a-SiO2 with 4.1 surface OH sites per nm², band of the bend of OH bonded to Si (2 modes per cell) at the reacting site after the step O-H* + Si(nPr)(OMe)3 → O-Si(nPr)(OMe)2* + MeOH, 1.5 nm² cell / rev-vdW-DF2 (remark: such values missed their lab check in r2SCAN+rVV10; one small patch, and a learned potential made the glass; the product may have lower forms) / intensity-weighted centroid of the harmonic frequencies 1031 cm^-1
dissociative ionization of gas-phase PtCl4 by electron impact to give PtCl3⁺ + Cl + 2e⁻ / CCSD(T)//ωB97X-D3(BJ) (remark: not checked against measurements) / 0 K thermochemical threshold energy 11.56 eV
rhombohedral aluminum fluoride, W substitutional on Al (W_Al) / r2SCAN with HSE06 band edges (remark: the carriers may be the host's own; a charge may not be stable) / max. stable charge state q 3 e
elementary step Al(CH3)2BrCl* → Al(CH3)2Cl* + Br* at the Al/Sc-terminated (111) surface of Al3Sc / r2SCAN+rVV10//rev-vdW-DF2 (remark: this method puts whole depositions too far uphill) / surface reaction energy ΔE, each adsorbate in its own cell -0.46 eV